{"formula": "MoSeTe", "sg": "P-3m1, No. 164", "xc": "revTPSS", "calculated E_gap [eV]": 0.44}
{"formula": "Hg2STe2Zn", "sg": "Cm, No. 8", "xc": "PBEsol+D3", "remark": "doubtful: the gap is so narrow that the bands may be crossed or inverted", "calculated E_gap [eV]": 0.12}